Simulation summary

We ran HSEsol on CaTiF6 (C2/m) and found that its calculated smallest direct gap is 7.063 eV. When nitrogen at the oxygen position (next to 6 Cd) in monoclinic ordered Cd0.8Hg0.2O (No. 12) (substitution level 1/15) is calculated with r2SCAN, the N(E) within ~0.4 eV of EF is 0.298 states/eV per atom. We ran PBEsol on TlSbF6 (C2/m) and found that its shortest interatomic distance is 1.906 angstrom. We ran rMS-RPBEl on tetragonal Fe-Pd-Au compound FePd2Au(110) surface (No. 123) (thickness t = 7.8 Å) (remark: doubtful: it includes the strain energy of another functional's geometry) and found that its surface energy is 1.51 J/m^2. We ran HSE06+D3(BJ) on a neutral indium-on-selenium antisite (next to 3 Bi and 3 In) in trigonal indium bismuth selenide (In2Bi2Se5) (No. 164) (supercell of 36 atoms) and found that its calculated energy gap between occupied and unoccupied states is 0.000 eV. When nickel at the cobalt position in tetragonal strontium cobalt carbide (SrCo2C2) (No. 139) (substitution level 1/10) is calculated with HSE06, the N(E) within ~0.4 eV of EF is 0.149 states/eV per atom. We ran r2SCAN+D3(BJ) on arsenic at the tellurium position (site 1 of 2) in trigonal Hf5S2Se6Te2 (No. 156) (substitution level 1/6) and found that its unit-cell edge length a is 3.749 angstrom, its lattice parameter c is 31.35 angstrom, its ⟨d⟩ from the doped site to its 3 NNs is 2.678 angstrom and its per-atom volume change ΔV/V0 is -0.872 %. We ran r2SCAN on a neutral indium vacancy defect (next to 4 P) in orthorhombic In4NP3 (No. 38) (supercell of 32 atoms) and found that its average outward displacement of the defect's nearest neighbors is -0.814 angstrom and its maximum change in position of a host atom is 2.351 angstrom. When monoclinic La-Au-Sn compound La3Au4Sn2(010) surface (No. 12) (thickness t = 9.4 Å) is calculated with HSE06, the N(E) within ~0.2 eV of EF is 0.337 states/eV per atom. When trigonal Mg-Ag-In compound Mg2Ag3In(11-20) surface (No. 164) (thickness t = 4.7 Å) is calculated with LDA (remark: doubtful), the N(E) within ~0.2 eV of EF is 0.332 states/eV per atom. When phosphorus at the sulfur position (site 1 of 2) in rhombohedral gallium aluminum sulfide (GaAlS3) (No. 155) (substitution level 1/24) is calculated with LDA, the net spin magnetisation per cell is 1 μ_B and the highest spin magnetic moment among all atomic sites is 0.537 μ_B. When monoclinic ordered Sc2S2.5Se0.5 (No. 12) is calculated with HSE06, the shortest interatomic distance is 2.448 angstrom. We ran PBEsol on tetragonal La-Rh-Sn compound LaRh4Sn6(001) surface (No. 121) (thickness t = 9.6 Å) and found that its calculated bandgap energy is 0.00 eV. When trigonal Rh-Au-Zn compound Rh2Au3Zn4(10-10) surface (No. 164) (thickness t = 11.1 Å) is calculated with r2SCAN, the calculated bandgap energy is 0.00 eV. We ran r2SCAN+D3(BJ)-ATM on güggenite (MgCu2O3) and found that its N(E) within ~0.4 eV of EF is 0.368 states/eV per atom. When a 2D form of monoclinic magnesium molybdenum fluoride (MgMoF6) (No. 12) (1L) is calculated with rVV10, the calculated bandgap energy is 0.17 eV. We ran r2SCAN+rVV10 on B substituting for C in Zr4CN3 (P-1) (1 in 4) (remark: doubtful: it includes the strain energy of another functional's geometry) and found that its ΔE_sub is 0.98 eV. We ran HSE06 on indium at the gallium position (site 3 of 3) in orthorhombic Sr-Ir-Pt-Ga compound Sr2IrPt3Ga4 (No. 21) (substitution level 1/12) and found that its N(E) within ~0.4 eV of EF is 0.341 states/eV per atom. When tetragonal Cs2TaBr4I2 (No. 139) is calculated with PBEsol, the ΔEf is -1.37 eV per atom. We ran PBE0 on a neutral cesium vacancy defect (next to 2 As, 4 Ca, 4 Cs and 4 P) in tetragonal Cs2Ca2PAs (No. 99) (supercell of 48 atoms) and found that its calculated largest gap near EF is 2.236 eV, its net spin magnetisation per cell is 1 μ_B and its highest spin magnetic moment among all atomic sites is 0.127 μ_B. We ran HSE06 on niobium at the antimony position in orthorhombic CuSbS (No. 62) (substitution level 1/8) (remark: doubtful: it includes the strain energy of another functional's geometry) and found that its ΔE_sub is 1.30 eV. We ran r2SCAN on a neutral I vacancy (site 1 of 4) in Li2MnI5 (Cm) (32-atom cell, from the pure elements) and found that its defect formation energy is 0.70 eV. We ran SevenNet-0 (machine-learned potential) on orthorhombic K2Ni4Te3Se (No. 38) and found that its ΔEf is -0.50 eV per atom. When the (010) surface of ScPdP (Pnma) (7.6 Å film) is calculated with HSE06, the ionization energy is 4.30 eV.